First-principles data

Pb2IrO4 [P4/mmm] by SevenNet-0 (machine-learned potential) => c11 100.3 GPa, c12 21.96 GPa, c13 23.91 GPa, c33 95.42 GPa, c44 12.95 GPa, highest phonon frequency at q = 0 for the cell used in the calculation 641.1 cm-1
MnPd3Zn4 [P4/mmm], -1% biaxial strain in the (001) plane by r²SCAN => density of electronic states g(E) within roughly 0.2 eV on either side of the Fermi level 0.423 states/eV per atom, spin polarisation in the vicinity of the Fermi level -9.94 %, maximum spin magnetic moment on a single atom 3.493 μB
In7AsSb6 [I-4m2] by r²SCAN+SOC (remark: doubtful: it includes the strain energy of another functional's geometry) => enthalpy of formation -0.26 eV atom⁻¹
AgCuSO4 [I-4] by rVV10 (remark: doubtful: the gap is so narrow that the bands may be crossed or inverted) => theoretical direct gap E_g,dir 0.388 eV
C5H3BrN2O2 [P1], at 4 GPa by DSH => theoretical direct gap E_g,dir 4.398 eV
Ba4GeBr10 [I4/m] by AM05 => electron effective mass 1.53 m₀
As2S2Se [Pnnm] by PET-OMAD-S+D3(BJ) (machine-learned potential) (remark: doubtful) => enthalpy of formation -0.12 eV atom⁻¹
Ca2MgNi4In3 [P-4m2] by GGA-PBEsol => enthalpy of formation -0.19 eV atom⁻¹